Calculations on TaW2Mo (C2/m) (C2/m ordering, 67% unlike pairs) with DFT-r2SCAN yield a density of 16.38 g/cm³, a mean distance to the nearest neighbour of 2.764 Å, a lattice constant a of 6.398 Å, a lattice constant b of 9.017 Å, a lattice constant c of 5.545 Å and a β of the conventional cell of 125.2 °. With DFT-PBE, we obtain for Ga2O3 (R-3) a density of 5.899 g/cm³, a mean distance to the nearest neighbour of 1.938 Å, a lattice constant a of 5.093 Å, a lattice constant c of 14.09 Å and a mean distance from the Ga site to its 6 nearest neighbours of 2.036 Å. Experiment gives Ga2O3 (α (corundum type), R-3c) a density of 6.4762 g/cm³ (297 K, X-ray density). Calculations on ZrSe2 (P-3m1) with PBE+D3(BJ) yield a density of 5.696 g/cm³, a mean distance to the nearest neighbour of 2.682 Å, a lattice constant a of 3.733 Å, a lattice constant c of 6.018 Å and a mean distance from the Zr site to its 6 nearest neighbours of 2.682 Å. When ZrSe2 (P-3m1) is measured, the density is 5.48 g/cm³ (hexagonal) and a = 3.79, c = 6.18 Å (CdI2 type). Calculations on Fe4Co3Pt (Cmmm) with DFT-PBE yield a density of 10.16 g/cm³, a mean distance to the nearest neighbour of 2.475 Å, a lattice constant a of 5.847 Å, a lattice constant b of 11.61 Å, a lattice constant c of 2.867 Å and a mean distance from the Pt site to its 14 nearest neighbours of 2.728 Å. Calculations on Hf3Bi (P63/mmc) with DFT-r2SCAN yield a density of 13.87 g/cm³, a mean distance to the nearest neighbour of 3.086 Å, a lattice constant a of 6.283 Å, a lattice constant c of 5.216 Å and a mean distance from the Hf site to its 12 nearest neighbours of 3.155 Å. With DFT-r2SCAN, we obtain for ZrSnO4 (Pnc2) a density of 6.208 g/cm³, a mean distance to the nearest neighbour of 2.035 Å, a lattice constant a of 5.233 Å, a lattice constant b of 4.915 Å, a lattice constant c of 5.697 Å and a mean distance from the Zr site to its 4 nearest neighbours of 2.070 Å. Calculations on thiospinel ZnCo2S4 (+2.4% (110) biaxial strain) with DFT-PBEsol yield a density of 4.714 g/cm³, a mean distance to the nearest neighbour of 2.258 Å, a shortest distance from S to its first shell of neighbours of 2.238 Å, a longest distance from S to its first shell of neighbours of 2.356 Å and a strain normal to the (110) plane of -1.851 %. Calculations on Rb3CuO2 (R-3c) with DFT-PBE yield a density of 3.968 g/cm³, a mean distance to the nearest neighbour of 2.371 Å, a lattice constant a of 8.220 Å, a lattice constant c of 15.10 Å and a mean distance from the Cu site to its 2 nearest neighbours of 1.823 Å. Calculations on PtAg (Pm-3m) with DFT-PBEsol yield a density of 15.95 g/cm³, a mean distance to the nearest neighbour of 2.736 Å, a lattice constant a of 3.159 Å and a shortest distance from Pt to another atom of 2.736 Å. Calculations on ZrNi4In (F-43m) with DFT-PBEsol yield a density of 9.200 g/cm³, a mean distance to the nearest neighbour of 2.551 Å, a lattice constant a of 6.828 Å and a mean distance from the In site to its 16 nearest neighbours of 2.862 Å. Calculations on In2AlSb2As (P3m1) with DFT-PBEsol yield a density of 5.199 g/cm³, a mean distance to the nearest neighbour of 2.639 Å, a lattice constant a of 4.429 Å, a lattice constant c of 10.81 Å and a mean distance from the Sb site to its 4 nearest neighbours of 2.752 Å. With DFT-PBE, we obtain for In2CoSn (P3m1) a density of 7.576 g/cm³, a mean distance to the nearest neighbour of 2.812 Å, a lattice constant a of 3.340 Å, a lattice constant c of 9.241 Å and a mean distance from the Co site to its 6 nearest neighbours of 2.648 Å. With DFT-PBE, we obtain for Cd2SbI (P4/mmm) a density of 6.531 g/cm³, a mean distance to the nearest neighbour of 3.092 Å, a lattice constant a of 4.413 Å, a lattice constant c of 6.183 Å and a mean distance from the Cd site to its 6 nearest neighbours of 3.111 Å. Calculations on ordered VS1.5Te0.5 (P3m1) with rev-vdW-DF2 yield a density of 4.760 g/cm³, a mean distance to the nearest neighbour of 2.412 Å, a lattice constant a of 3.264 Å, a lattice constant c of 24.63 Å and a mean distance from the V site to its 6 nearest neighbours of 2.445 Å. With DFT-PBE, we obtain for Mg3Ag (P63/mmc) a density of 3.719 g/cm³, a mean distance to the nearest neighbour of 3.007 Å, a lattice constant a of 6.156 Å, a lattice constant c of 4.919 Å and a mean distance from the Ag site to its 12 nearest neighbours of 3.044 Å. Experimentally, it has a = 4.88, c = 7.79 Å. With DFT-PBEsol, we obtain for V6GaGe (Pm-3) (+1% biaxial strain in the (001) plane) a density of 6.988 g/cm³, a mean distance to the nearest neighbour of 2.396 Å, a shortest distance from Ga to its first shell of neighbours of 2.640 Å, a longest distance from Ga to its first shell of neighbours of 2.665 Å and a strain normal to the (001) plane of -1.382 %.